Computed values

crystal & space group & theory & result \\
\hline
CBrN & Pmmn & G0W0+BSE & binding energy of the lowest direct exciton 2.537 eV; refractive index at 589 nm with excitons 1.654 \\
RuPtRhAl & F-43m & HSE06 hybrid DFT & volume 14 Å³/atom \\
YScS & P4/nmm & SCAN & density of states within about 0.2 eV of the Fermi level 0.679 states/eV per atom \\
Zn3Sn3S4Se2 & C2/m & DFT (PBEsol) & computed band gap 0.0 eV \\
LaNiNb2O7Cl & P4/mmm & r2SCAN meta-GGA & lattice constant a 3.851 Å; lattice constant c 11.88 Å; density 5.004 g/cm³; mean distance to the nearest neighbour 2.048 Å \\
BaO$_3$Zn$_2$ & Immm & DFT-LDA & mean electron mass 0.31 m_e \\
Al$_2$Cu$_3$Ni & Pmmm & DFT (PBEsol) & volume 12 Å³/atom \\
O$_8$Pb$_2$Zr$_3$ & C2/m & r2SCAN meta-GGA & volume 16 Å³/atom \\